Simulation summary

Calculations on ScZrN [P6̄m2, #187] (biaxially strained by -0.75% in the (112̄0) plane) with DFT-r2SCAN yield a strain normal to the (11-20) plane of 0.328 %. Calculations on w-BN (biaxially strained by -1% in the (112̄0) plane) with DFT-r2SCAN yield a strain normal to the (11-20) plane of 0.208 %. With DFT-HSE06, we obtain for delafossite ScCuO₂ [R3̄m, #166] (biaxially strained by +1% in the (112̄0) plane) a strain normal to the (11-20) plane of -0.706 %. Calculations on SrAg5 [P6/mmm] (-1.5% biaxial strain in the (11-20) plane) with DFT-r2SCAN yield a strain normal to the (11-20) plane of 1.881 %. With HSE06+D3, we obtain for YFI₂ [P6₃/mmc, #194] (biaxially strained by +3% in the (112̄0) plane) a strain normal to the (11-20) plane of -1.323 %. Calculations on WZ GaAs (biaxially strained by +1.5% in the (112̄0) plane) with DFT-HSE06 yield a strain normal to the (11-20) plane of -0.722 %. With DFT-r2SCAN, we obtain for Hg₃ZnSe₄ [R3m, #160] (biaxially strained by -1% in the (112̄0) plane) a strain normal to the (11-20) plane of 1.069 %. Calculations on ScSbNi₂O₆ [R3, #146] (biaxially strained by -1.5% in the (112̄0) plane) with DFT-HSE06 (remark: not the ground state) yield a strain normal to the (11-20) plane of 1.268 %.